Sr2(CN2)Cl2 [C2/m], oxygen on the nitrogen site by r2SCAN with HSE06 band edges (remark: further charges may be stable) => ZPL energy for hole capture by the 0 charge state 3.69 eV, Franck–Condon shift for hole capture at charge 0 2.46 eV, ⟨ħω⟩ (h⁺ capture, initial q = 0) 84 meV, lower bound on the HR factor for hole capture at charge 0 29.4, classical barrier ΔEb for non-radiative hole capture in the 0 charge state 0.15 eV, luminescence peak if a centre of charge 0 captures a hole radiatively 1.23 eV
Zn4CoO5(11-20) slab [P3m1], top layer Zn4CoO5, then Zn4CoO5, pattern: 1 of 2 that end so, from the bulk band edges by r2SCAN+U => E_vac − E_CBM 4.8 eV